Within DD-RSH-CAM with spin-orbit coupling, scheelite-type YVO4 in I41/a is found to have a calculated difference between the lowest direct and fundamental band gaps (E_dir − Eg) in DD-RSH-CAM of 0.00 eV.
Within DD-RSH-CAM with spin-orbit coupling, triclinic AgZn3InS5 in #1 is found to have a calculated difference between the lowest direct and fundamental band gaps (E_dir − Eg) in DD-RSH-CAM of 0.00 eV.
Within DD-RSH-CAM with spin-orbit coupling, chalcopyrite cadmium germanium phosphide in #122 is found to have a calculated difference between the lowest direct and fundamental band gaps (E_dir − Eg) in DD-RSH-CAM of 0.00 eV.
Within DD-RSH-CAM with spin-orbit coupling, tetragonal AgCd2GaSe4 in #121 is found to have a calculated difference between the lowest direct and fundamental band gaps (E_dir − Eg) in DD-RSH-CAM of 0.00 eV.
Within DD-RSH-CAM with spin-orbit coupling, Ge2As2Se5 in P-3m1 is found to have a calculated difference between the lowest direct and fundamental band gaps (E_dir − Eg) in DD-RSH-CAM of 0.02 eV.
Within DD-RSH-CAM, K2S2O6 in P321 is found to have a calculated difference between the lowest direct and fundamental band gaps (E_dir − Eg) in DD-RSH-CAM of 0.03 eV.
Within DD-RSH-CAM with spin-orbit coupling, monoclinic lanthanum orthoantimonate in #14 is found to have a calculated difference between the lowest direct and fundamental band gaps (E_dir − Eg) in DD-RSH-CAM of 0.00 eV.
triclinic KCu2AsS3 in #2 was studied in DD-RSH-CAM with spin-orbit coupling, where its calculated difference between the lowest direct and fundamental band gaps (E_dir − Eg) in DD-RSH-CAM equals 0.03 eV.
Mg3HgTe4 in P-43m was studied in DD-RSH-CAM with spin-orbit coupling, where its calculated difference between the lowest direct and fundamental band gaps (E_dir − Eg) in DD-RSH-CAM equals 0.00 eV.
Within DD-RSH-CAM with spin-orbit coupling, monoclinic ordered AgInSe0.5S1.5 in #5 is found to have a calculated difference between the lowest direct and fundamental band gaps (E_dir − Eg) in DD-RSH-CAM of 0.00 eV.
rhombohedral Ca2PI in #166 was studied in DD-RSH-CAM with spin-orbit coupling, where its calculated difference between the lowest direct and fundamental band gaps (E_dir − Eg) in DD-RSH-CAM equals 0.37 eV.
Within DD-RSH-CAM with spin-orbit coupling, orthorhombic InGaS3 in #36 is found to have a calculated difference between the lowest direct and fundamental band gaps (E_dir − Eg) in DD-RSH-CAM of 0.14 eV.
orthorhombic strontium iodide in #61 was studied in DD-RSH-CAM with spin-orbit coupling, where its calculated difference between the lowest direct and fundamental band gaps (E_dir − Eg) in DD-RSH-CAM equals 0.00 eV.
Within DD-RSH-CAM with spin-orbit coupling, BiSc3S6 in P21/m is found to have a calculated difference between the lowest direct and fundamental band gaps (E_dir − Eg) in DD-RSH-CAM of 0.12 eV.
tetragonal ordered Mg0.75Zn0.25Te in #121 was studied in DD-RSH-CAM with spin-orbit coupling, where its calculated difference between the lowest direct and fundamental band gaps (E_dir − Eg) in DD-RSH-CAM equals 0.00 eV.
Within DD-RSH-CAM with spin-orbit coupling, rhombohedral InGeTe3 in #148 is found to have a calculated difference between the lowest direct and fundamental band gaps (E_dir − Eg) in DD-RSH-CAM of 0.04 eV.